DFT results

formula & space group & case & method & remark & result \\
\hline
ordered In0.5Ga0.5S0.75Se0.25 & R3m & ε_biax = +2% in the (0001) plane & r²SCAN+D3(BJ)+SOC & - & calculated Eg^dir 0.905 eV \\
CdSiN2 & I-42d & - & PBEsol on HSE06 bands + SOC & doubtful: the result may have an error that comes from the set-up or the analysis & direction-averaged hole drift mobility at 300 K 33.30 cm²/Vs; hole mobility in the ab plane at 300 K 37.15 cm²/Vs; mobility of holes in the c direction at 300 K 25.60 cm²/Vs; mean in-plane hole mobility at 300 K (plane of strain) 37.15 cm²/Vs; out-of-plane hole mobility at 300 K (normal to the strain plane) 25.60 cm²/Vs \\